r2SCAN run on Sr6RhSb2, (10-10) film, about 8 Å thick (on the ordered crystal's own axes) finished: density of electronic states g(E) within roughly 0.2 eV on either side of the Fermi level = 0.565 states/eV per atom
r²SCAN+rVV10 run on Ge₂SnF₈ in C2/m, 2D slab, 3-layer-thick film finished: directional harmonic mean hole mass ⟨1/mh*⟩⁻¹ = 2.322 m_0
TM run on MoTiSeTe₃ in C2/m, 2D slab, 2-layer-thick film finished: E_vac − EF = 5.27 eV
r2SCAN run on CsBr2 in I4/mmm finished: cell volume per atom = 45.2 A^3/atom